Computed values

ordered In<sub>0.25</sub>Al<sub>0.5</sub>Ga<sub>0.25</sub>Te<sub>0.25</sub>Se<sub>0.75</sub> (Cm, monoclinic) was studied in r2SCAN+rVV10 (remark: doubtful: it includes the strain energy of another functional's geometry), where its formation energy referenced to the Cm phases of InGa<sub>3</sub>TeSe<sub>3</sub> and InAl<sub>3</sub>TeSe<sub>3</sub> equals -14.84 meV atom⁻¹.